We ran r2SCAN+rVV10 on an isolated slab with 6 metal-atom layers built from bulk P42/nmc Hf0.5Zr0.5O2 in the (110) orientation (indexed on a 3.6 × 3.6 × 5.2 Å cell, Hf and Zr in alternate planes, with 1 × (3 O replaced by 2 N) on each face per 26 Å² cell) (remark: not checked against measurements; the film left that phase as it relaxed, and what it became depends on the search) and found that its average bond length of 4-fold coordinated N at the surface with the lower vacuum level is 2.19 Å, its Bader charge averaged over N sites bound to 4 cations on the face of lower vacuum level is -1.73 e, its average bond length of 2-fold coordinated O at the surface with the lower vacuum level is 2.03 Å and its Bader charge averaged over O sites bound to 2 cations on the face of lower vacuum level is -1.29 e.